| crystal | case | functional | remark | result |
|---|---|---|---|---|
| amorphous In2O3 | In atom (bonded to 6 O at 2.06 to 2.34 Å), defect-free, quenched sample 3 | r2SCAN with semicore states | such values missed their lab check, which had only other elements; a learned potential made the glass | C_Q (e²qQ/h) of ¹¹⁵In 212 MHz |
| CH3CC adsorbed on Si-terminated MnP-type RhSi(011) (axes b < a < c) | - | rev-vdW-DF2 | this method missed its lab check | energy of formation from CH4(g) and H2(g) 3.64 eV |
| polar o-phase (Pca21) ZrO2 (110) film with 16 layers of metal ions and vacuum on both sides | without surface passivation, polar axis along [001] | r2SCAN+rVV10 | not checked against measurements | specific surface energy (mean of both faces) 1.89 J m-2; energy with respect to the bulk monoclinic (P21/c) phase 308.4 meV per cation; polymorph energy of the bulk from which the slab was cut, measured from the monoclinic (P21/c) bulk 34.8 meV per cation; magnitude of the vacuum-level step across the film 0.01 eV |
| polar Pca2₁ Hf0.5Zr0.5O2 containing Er on 6.25% of cation sites together with compensating O-site vacancies on 1.56% of O sites | film orientation (111), biaxial strain +2%, alloy model: one Hf15Zr15Er2O63 SQS, domain state: single, tensor axes: 1 = long axis, 3 = P direction from the fluorite reference | PBEsol | not checked against measurements | elastic constant C11 295 GPa; elastic constant C22 355 GPa; elastic constant C33 356 GPa; elastic constant C23 112 GPa; elastic constant C13 85 GPa; elastic constant C12 109 GPa |
| Rh(hfac)(CO)2 adsorbed on Rh(211) | hfac: hexafluoroacetylacetonate | optB88-vdW//rev-vdW-DF2 | the same calculation in rev-vdW-DF2 missed its lab check on binding energies | harmonic free energy of adsorption at 10 Pa and 200 °C -2.59 eV; harmonic free energy of adsorption at 10 Pa and 300 °C -2.30 eV; harmonic free energy of adsorption at 10 Pa and 400 °C -2.02 eV |
| transfer of the cyclic CCH2CH2CHCHCH2CH2CH ligand from adsorbed Ru(cyclo[CCH2CH2CHCHCH2CH2CH])(CH2CHCH2)2 to the Ru(0001) surface, giving Ru(CH2CHCH2)2* and cyclo[CCH2CH2CHCHCH2CH2CH]* | - | optB88-vdW//rev-vdW-DF2 | this method puts whole depositions too far uphill | reaction energy at infinite separation of the adsorbed species -0.50 eV |
| gaseous [MoEt5]2 | - | r2SCAN-D4//PBE0-D3(BJ) | a ground state's spin is unsure | spin-state splitting EBS-singlet − E_triplet -0.2 kJ mol⁻¹ |
| low-density amorphous InGaZnO4 (5.53 g/cm³) | O atom (neighbours Ga at 1.81 Å (which has 4 O), Ga at 1.90 Å (4 O), In at 2.14 Å (6 O)), pristine, quenched model 1, 1 eV broadening, energies calibrated against the measured ZnO peak | r2SCAN with half a core hole | not checked against measurements; a learned potential made the glass | peak absorption cross section at the oxygen K edge (1st peak out of 4) 0.78 Mb; O K-edge absorption cross section at the 2nd of 4 peaks 1.32 Mb; O K-edge XAS peak height (absolute cross section, 3rd of 4 peaks) 1.07 Mb; O K-edge XAS intensity at the top of peak 4 of 4 (as a cross section) 0.41 Mb |